{"compound": "gas-phase reaction SnF4(PH3) → SnF4 + PH3", "method": "ωB97M-V//PBE0-D3(BJ)", "remark": "not checked against measurements", "bond dissociation enthalpy, ΔH_298 [kJ/mol]": 51.8, "ΔGr at 298 K and 1 bar [kJ/mol]": 13, "ΔGr at 500 K and 1 bar [kJ/mol]": -14, "ΔGr at 700 K and 1 bar [kJ/mol]": -41}
{"compound": "gas-phase reaction Ti(nPr)(OMe)3 → Ti(OMe)3 + nPr", "method": "ωB97M(2)//PBE0-D3(BJ)", "bond dissociation enthalpy, ΔH_298 [kJ/mol]": 227.9}
{"compound": "the gas-phase reaction GaH → Ga + H", "method": "ωB97M(2)//PBE0-D3(BJ)", "remark": "not checked against measurements", "bond dissociation enthalpy, ΔH_298 [kJ/mol]": 273.6}
{"compound": "gas-phase reaction Ru(guan)2 → Ru(guan) + guan", "system": "guan: N,N'-diisopropyl-2-dimethylamidoguanidinato", "method": "r2SCAN-D4//PBE0-D3(BJ)", "remark": "not checked against measurements; a ground state's spin is unsure", "bond dissociation enthalpy, ΔH_298 [kJ/mol]": 433.4}
{"compound": "the gas-phase reaction Hf(OMe)3(OSiMe3) → Hf(OMe)3 + OSiMe3", "method": "PBE0-D3(BJ)", "remark": "not checked against measurements", "bond dissociation enthalpy, ΔH_298 [kJ/mol]": 546.4, "entropy of reaction at 298 K and 1 bar [J/(mol K)]": 213}
{"compound": "gas-phase reaction TeH(NMe2) → TeH + NMe2", "method": "CCSD(T)//PBE0-D3(BJ)", "remark": "not checked against measurements; spin-orbit coupling is treated only roughly", "bond dissociation enthalpy, ΔH_298 [kJ/mol]": 172.3}
{"compound": "the gas-phase reaction ReF3 → ReF2 + F", "method": "CCSD(T)//PBE0-D3(BJ)", "bond dissociation enthalpy, ΔH_298 [kJ/mol]": 425.3}
{"compound": "the gas-phase reaction GeH2(NHMe2) → GeH2 + HNMe2", "method": "CCSD(T)//PBE0-D3(BJ)", "remark": "not checked against measurements", "bond dissociation enthalpy, ΔH_298 [kJ/mol]": 120.1}
{"compound": "gas-phase reaction P(OiPr)3 → P(OiPr)2 + OiPr", "method": "PBE0-D3(BJ)", "remark": "not checked against measurements", "bond dissociation enthalpy, ΔH_298 [kJ/mol]": 370.9, "entropy of reaction at 298 K and 1 bar [J/(mol K)]": 206}
{"compound": "gas-phase reaction CoCp(C2H4)2 → CoCp(C2H4) + C2H4", "method": "ωB97M-V//PBE0-D3(BJ)", "remark": "this method missed its lab check; unsure, as CCSD(T) disagrees", "bond dissociation enthalpy, ΔH_298 [kJ/mol]": 45.0, "ΔGr at 298 K and 1 bar [kJ/mol]": -10, "ΔGr at 500 K and 1 bar [kJ/mol]": -47, "ΔGr at 700 K and 1 bar [kJ/mol]": -82}
{"compound": "gas-phase reaction GaCl2(NEtMe) → GaCl(NEtMe) + Cl", "method": "r2SCAN-D4//PBE0-D3(BJ)", "remark": "not checked against measurements", "bond dissociation enthalpy, ΔH_298 [kJ/mol]": 414.9}
{"compound": "gas-phase reaction Ti(MeCp)H3 → Ti(MeCp)H2 + H", "method": "ωB97M(2)//PBE0-D3(BJ)", "remark": "not checked against measurements", "bond dissociation enthalpy, ΔH_298 [kJ/mol]": 240.8}
{"compound": "gas-phase reaction BF3(OH2) → BF3 + H2O", "method": "CCSD(T)//PBE0-D3(BJ)", "bond dissociation enthalpy, ΔH_298 [kJ/mol]": 29.4}
{"compound": "gas-phase reaction BH → B + H", "method": "CCSD(T)//PBE0-D3(BJ)", "remark": "not checked against measurements", "bond dissociation enthalpy, ΔH_298 [kJ/mol]": 343.2}
{"compound": "gas-phase reaction GeMe3(NC4H8) → GeMe3 + NC4H8", "system": "NC4H8: pyrrolidino", "method": "PBE0-D3(BJ)", "remark": "not checked against measurements", "bond dissociation enthalpy, ΔH_298 [kJ/mol]": 295.6, "entropy of reaction at 298 K and 1 bar [J/(mol K)]": 184}
{"compound": "the gas-phase reaction AlH3(NEtMe2) → AlH2(NEtMe2) + H", "method": "ωB97M-V//PBE0-D3(BJ)", "remark": "not checked against measurements", "bond dissociation enthalpy, ΔH_298 [kJ/mol]": 380.0, "ΔGr at 298 K and 1 bar [kJ/mol]": 345, "ΔGr at 500 K and 1 bar [kJ/mol]": 321, "ΔGr at 700 K and 1 bar [kJ/mol]": 295}